Computed values

1. Mg3LaSc2 (P4/mmm): HSE theoretical band gap 0.0 eV
2. K2BaMnV2O8 (P-3m1): PBEsol+DMFT largest lasting moment of a d shell in the paramagnet 4.800 μB, largest instantaneous moment of a d shell 4.821 μB
3. BaCo4InO7 (F-43m): MACE-MPA-0 (machine-learned potential) (remark: without LO-TO splitting) highest zone-center phonon 516 cm⁻¹
4. Al3N4Sc (Amm2), C2-ordered: M06-HF theoretical band gap 9.6 eV